Calculated properties

transition state of the gas-phase reaction Si(CH3)3(N(CH3)2) + SiF(OH)(OSiH3)2 → Si(CH3)3(OSiF(OSiH3)2) + HN(CH3)2, singlet path; second reactant: a molecular model of a silanol beside a fluoride; surface modeled: silica by ωB97X-D3(BJ) -> magnitude of ν_imag 96 1/cm, sum of Hirshfeld charges on the atoms of the first reactant 0.39 e
bixbyite In₂O₃ (#206), Fe substituting for In (Fe_In), charge +1, spin 2, on the In site with 6 O at a mean 2.19 Å, about C2 symmetry, nucleus: In with 6 O at 2.12 to 2.29 Å, 3.33 Å from the atom with the most spin, mean of 2 alike by hybrid DFT (HSE06) (remark: the sign means little, as η is near 1) -> indium-115 quadrupole coupling constant eQV_zz/h 121 MHz, EFG asymmetry parameter η 0.97
tetragonal (P42/nmc) HfO2 with Al on 6.25% of the cation sites and F on 3.12% of the anion sites, stress-free, one quasi-random Hf30Al2O62F2 cell by hybrid DFT (HSE06) (remark: not checked against measurements; the tetragonal cell is distorted, and is tetragonal only on average; the cell is held, and may deform if free) -> ⟨ε∞⟩ 4.29
HCO adsorbed on the Mo(110) surface precovered with 1.7 × 10^14 (CH₃)₃CN/cm², slab cell with a surface area of 1.75 nm² by RPBE//rev-vdW-DF2 (remark: the same calculation in rev-vdW-DF2 missed its lab check on clean surfaces) -> formation energy relative to CH₄(g), H₂O(g) and H₂(g) 0.90 eV
N on Se's site in free-standing monolayer 1T-HfSe2 by rev-vdW-DF2 (remark: depends on the cell's size; not checked against measurements) -> uncharged-defect formation energy (μ from N₂ gas and solid Se) 0.17 eV
Cu_6 cluster on H-terminated 4H-SiC(0001) (one H per top-layer Si atom), no chemical reaction with the support by DFT (PBEsol) (remark: the same calculation in r2SCAN+rVV10 missed its lab check; rests on an intact structure that is metastable against reacting with the surface) -> energy of the heaped or upright form less the flat-lying form 0.08 eV
Si–Si bond cleavage by HF in water at the (100)-like SiH(OH)-Si edge site of the H-terminated Si10 cage cluster, with 3 extra explicit water molecules and 1 M etchant, via an associative route by ωB97M-V/SMD//B3LYP-D4 (remark: this method missed its lab check; in ωB97M-V/SMD it lies below a neighboring minimum, so is no barrier from that side) -> Gibbs energy change at 25 °C on going from the separated reactants to transition state 1 (Si-F formation accompanied by 2 H transfers) 53.1 kJ mol⁻¹
HfO2 (P42/nmc), H on O's site by hybrid DFT (HSE06) -> shortest H–O separation, defect charge +3 0.97 Å, hydrogen displacement from the lattice site in the +3 charge state 2.00 Å, shortest H–Hf separation, defect charge +1 2.04 Å, hydrogen displacement from the lattice site in the +1 charge state 0.20 Å
hydrolysis of SiF₃–OSi(OH)₃ (a cluster mimicking SiO₂) at the Si–O bond promoted by H₂SO₄(aq), microsolvated by 3 additional H2O, c(preassociated etchant) = 1 mol/L, associative path by ωB97M-V/SMD//B3LYP-D4 (remark: this method missed its lab check) -> electronic energy change on forming the reactant complex from the isolated reactants -50.5 kJ mol⁻¹, relative electronic energy of the first intermediate (adduct, separated reactants = 0) -50.1 kJ mol⁻¹, electronic energy of the transition state involving 2 hydrogen transfers (TS2) referenced to the infinitely separated reactants -22.4 kJ mol⁻¹, ΔEel(separated reactants → adduct IM2) -45.1 kJ mol⁻¹, electronic energy change from the separated reactants to transition state 3 (hydrogen transfer) -19.8 kJ mol⁻¹, electronic energy of the third intermediate (an adduct) with respect to the isolated reactants -25.2 kJ mol⁻¹
pristine RuAl(110), surface Ru atom (bonded to 6 Al and 4 Ru, and to Cl and In of the adsorbate; 0.1 Å above the adsorbate-free surface's top heavy atom) beside reacted InCl3 (split into ClIn (on Ru) and 2 × Cl (on Al and Ru)), θ = 1.00 nm⁻² by PBEsol ΔSCF on r2SCAN+rVV10 geometries (remark: its lab check passed, but had no case like this; other products may be lower) -> Ru 3d5/2 CLS relative to the substrate component 0.14 eV
gas-phase reaction Al(OH)3 → Al(OH)2 + OH by ωB97M(2)//PBE0-D3(BJ) (remark: not checked against measurements) -> reaction enthalpy for bond cleavage at 298 K 536.5 kJ mol⁻¹
ZnO, vacancy-mediated Ti diffusion on the Zn sublattice, path: the lowest for long-range travel within one plane, charge 0 by DFT (r2SCAN) (remark: a rival form or path lies close; not checked against measurements) -> minimum eigenvalue of ΔPij = Pij(saddle) − ⟨Pij(ground state)⟩, averaged over orientations, P being the elastic dipole tensor (positive for expansion) -16.0 eV, ΔP2 (ΔP1 ≤ ΔP2 ≤ ΔP3), principal values of the saddle-point elastic dipole minus the orientation-averaged ground-state dipole, positive = expansive -5.5 eV, largest principal value of the saddle-point elastic dipole tensor relative to the orientationally averaged ground-state dipole tensor (positive for lattice expansion) -3.8 eV
sulfur atom replacing selenium in a free-standing InSe monolayer by hybrid DFT (HSE06) (remark: the defect holds the carrier little better than the perfect sheet does; such values missed their lab check) -> (+/2+) thermodynamic transition level above the valence band edge -0.63 eV, (+/2+) thermodynamic transition level below the conduction band edge 2.90 eV, CTL (+2/+1) w.r.t. vacuum -7.07 eV, (0/+) thermodynamic transition level above the valence band edge -0.24 eV, (0/+) thermodynamic transition level below the conduction band edge 2.51 eV, CTL (+1/0) w.r.t. vacuum -6.67 eV
gaseous GeH(NH2), name: amidohydridogermanium by ωB97M-V//ωB97X-D3(BJ) -> contribution of germanium 4p atomic orbitals to the molecular orbital that loses an electron on vertical ionization 50 %, contribution of germanium 4s atomic orbitals to the molecular orbital that loses an electron on vertical ionization 24 %, contribution of hydrogen 1s atomic orbitals to the molecular orbital that loses an electron on vertical ionization 21 %, root-mean-square radius of the orbital emptied on vertical ionisation 1.6 Å
TiF2 adsorbed on Al-terminated Al3Ti(110) by rev-vdW-DF2 -> nearest-neighbour distance from adsorbate Ti to surface Ti 2.58 Å, shortest interfacial Ti–Al bond, adsorbate Ti to surface Al 2.83 Å, shortest interfacial F–Al bond, adsorbate F to surface Al 1.93 Å, Ti–F bond length in the adsorbate 1.96 Å
wurtzite AlN with Zn on 25% of the cation sites and Ti on 25% of the cation sites, stress-free, one quasi-random Al24Zn12Ti12N48 cell, uniform polarization reversal through the layered hexagonal structure by DFT (r2SCAN) (remark: not checked against measurements) -> switching barrier Eb 125.9 meV per formula unit, energy of the switched state relative to the initial state, with the dopant sites unchanged 7.4 meV per formula unit, ferroelectric polarization Ps along c, half of the total reversal 2P_s 124.9 μC/cm2
amorphous In-Ga-Zn oxide (In:Ga:Zn = 2:1:1), Ga atom (bonded to 5 O and 1 H; to 5 O without the defect; 2.05 Å from the defect) at interstitial H (charge -1; as H on metal; nearest metals Zn at 1.5 Å, Ga at 2.1 Å, In at 2.6 Å, In at 3.2 Å and Ga at 3.5 Å) by DFT (r2SCAN) (remark: such values missed their lab check; a learned potential made the glass; usually not the lowest form at this charge) -> ⁷¹Ga quadrupole coupling constant (C_Q) 16.1 MHz, EFG asymmetry parameter η 0.19
cuprite Cu₂O, H interstitial (Hᵢ), lowest formation energy configuration for each q by DD-r2SCAN (remark: not checked against measurements) -> defect relaxation volume in charge state +1 at EF = E_VBM 4.6 Å^3, defect relaxation volume in charge state +1 at EF = E_CBM 7.9 Å^3, lowest (most negative or least positive) strain derivative of the formation energy among defect orientations, (001) biaxial tension, charge state +1, Fermi level at the valence band maximum -31 meV/%, (dE_f/dε_∥)_max over orientations, (001) biaxial strain, tension positive, q = +1, EF = E_VBM 2 meV/%, strain sensitivity of the defect formation energy under [110] uniaxial tensile stress, signed minimum over orientations (q = +1, Fermi level at VBM) -14 meV/%, maximum strain derivative of the defect formation energy over orientations, uniaxial tension along [110], charge state +1, Fermi level at the VBM 6 meV/%
gaseous Nb(OEt)4, name: tetraethoxoniobium by ωB97M-V//ωB97X-D3(BJ) -> ΔE_relax (cation, neutral geometry → cation geometry) -1.29 eV
hydrogenated amorphous silicon carbonitride (SiCN:H) with 39% H (modelled as Si36N22C28H54), reaction Si-C + NH3 → Si-NH2 + H-C of one molecule with one Si-C bond, at one 1.92 Å bond picked for a low transition state, with the attacked Si bonded to 2 N and 2 C, and the leaving C to 1 H and 3 Si at angles of 93°, 102° and 146° to the bond by transition-state theory on r2SCAN+rVV10 (remark: not checked against measurements; the glass is a bond-switching model; no tunnelling or back reaction) -> log10 of the frequency factor in s⁻¹ at 25 °C, zero-point term included 11.6, common logarithm of the rate constant in s⁻¹ at T = 400 °C, given a molecule neighboring the bond 1.5, log₁₀ of the pseudo-first-order rate constant per bond in s⁻¹, in equilibrium with gas at 1 bar and 400 °C -0.6, log10 of the frequency factor in s⁻¹ at 400 °C, zero-point term included 10.7, common logarithm of the rate constant in s⁻¹ at T = 900 °C, given a molecule neighboring the bond 5.2, log₁₀ of the pseudo-first-order rate constant per bond in s⁻¹, in equilibrium with gas at 1 bar and 900 °C 2.0
gaseous GaCl2(NHtBu), name: (tert-butylamido)dichlorogallium by B2GP-PLYP-D3(BJ)//ωB97X-D3(BJ) (remark: not checked against measurements; the ion is at best metastable) -> adiabatic ionization energy 8.67 eV
Si dangling bond with three Si back-bonds near the SiO₂/Si₀.₇₅Ge₀.₂₅(001) interface, the Si₀.₇₅Ge₀.₂₅ strained to Si, 0.8 Å into the Si0.75Ge0.25 from interface 2, total charge 0, reaction: Si• + NH3 → Si-NH2 + H by r2SCAN + harmonic transition-state theory (remark: one path at one site in one model; the bonds that change differ from those named; the released atom ends up bonded, not free; the products have a lower arrangement; only H's modes are counted; no tunnelling; not checked against measurements) -> kinetic isotope effect on the reverse rate constant, kH/kD, at 125 °C 2.2, kinetic isotope effect on the reverse rate constant, kH/kD, at 400 °C 1.7
gas-phase dissociation SiCl(NMe2) → SiCl + NMe2 by ωB97M-V//ωB97X-D3(BJ) (remark: not checked against measurements) -> ΔE_diss(0 K) 4.08 eV
rearranged form of amorphous Al2O3 with OH, after replacing 0.9 OH per nm² by Br, reaction OH(surface) + 1/2 Br2(g) → Br(surface) + 1/2 O2(g) + 1/2 H2(g), 1.11 nm² cell by r2SCAN+rVV10 (remark: not checked against measurements; one patch of a glass that a learned potential made) -> coverage-averaged reaction energy, 0 → this coverage 1.58 eV
underdense amorphous InGaZnO₄ of density 5.24 g/cm³, O atom (neighbours Ga at 1.79 Å (which has 4 O), Ga at 1.82 Å (3 O), Zn at 1.96 Å (4 O); 2.84 Å from the defect) at an O vacancy (charge +1; the missing O was bonded to 1 Ga and 2 Zn; nearest metals Ga at 1.9 Å, Zn at 2.3 Å, Zn at 2.3 Å, Zn at 3.1 Å and In at 3.7 Å) by LAK on r2SCAN geometries (remark: a learned potential made the glass; this form is never the stable one in HSE06) -> s contribution to the local spin moment in the PAW sphere 0.008 electrons, np↑ − np↓ within the atomic PAW sphere 0.055 electrons
gaseous ZnEt(NEtMe), name: ethyl(ethylmethylamido)zinc by PBE0-D3(BJ)//ωB97X-D3(BJ) (remark: not checked against measurements) -> vertical ionisation energy (VIE) 7.26 eV, adiabatic ionization energy 7.04 eV
a Ga dangling bond (backed by three As) near the interface of HfO2 on GaAs(110), 1.0 Å into the GaAs from interface 2, the lower (110) face of GaAs against HfO2, total charge +1, reaction: Ga-H + H in a bond of the channel → bare Ga + H2 by DFT (r2SCAN) (remark: one path at one site in one model; the bonds that change differ from those named; not checked against measurements) -> initial state energy (EIS) with respect to the isolated neutral DB, gaseous H₂ and a hole at the GaAs valence band edge -0.98 eV, transition-state energy relative to an isolated neutral dangling bond, gas-phase H₂ and a hole at the valence-band maximum of GaAs 0.01 eV, ΔE of the final state (reference: dangling bond alone at q = 0, free H₂, one hole at the GaAs VBM) -0.65 eV
gas-phase dissociation SnMeI3⁻ → SnMeI2⁻ + I by ωB97M-V//ωB97X-D3(BJ) (remark: not checked against measurements) -> fragmentation energy at 0 K 1.40 eV
CH₃O(ads) → CH₃(ads) + O(ads) on TiN(100) with mixed N/Ti termination by r2SCAN+rVV10//rev-vdW-DF2 (remark: not checked against measurements) -> reaction energy with each species adsorbed separately -0.21 eV
an isolated pair of neutral P atoms, lowest electronic state found by scalar-relativistic r2SCAN -> energy of the HOMO with the atoms 1.5 Å apart -6.88 eV, energy of the HOMO with the atoms 1.6 Å apart -7.10 eV, energy of the HOMO with the atoms 1.8 Å apart -7.38 eV
reaction MoF₆(g) + 7/2 SiH₃N(CH₃)₂(g) → MoSi₂(s) + 3/2 SiF₄(g) + 7/2 HN(CH₃)₂(g) + 7/2 H₂(g), per MoF₆ consumed by rev-vdW-DF2 (remark: this method missed its lab check, putting depositions too far uphill) -> electronic contribution to the reaction energy -7.16 eV, reaction free energy at 200 °C with each gas at 1 bar -9.06 eV, reaction free energy at 300 °C with each gas at 1 bar -9.48 eV, reaction free energy at 400 °C with each gas at 1 bar -9.89 eV
monoclinic ZrO2 (P21/c), Te on O's site, on the O site with 4 Zr neighbours at a mean 2.21 Å, net spin 0 μB at charge +6 and 1 μB at charge +5 by DFT (r2SCAN) (remark: it has rearranged away from the named sites; one charge is never the lowest (negative U); an unsure charge correction; such values missed their lab check) -> Franck–Condon relaxation energy in charge state +6 after a vertical transition from charge state +5 1.38 eV, Franck–Condon relaxation energy in charge state +5 after a vertical transition from charge state +6 2.02 eV